Computed values

Sr$_2$LaMg$_9$(0001) slab (R$\bar{3}$m), Sr termination above 3 Mg
functional: r²SCAN
vacuum work function: 2.10 eV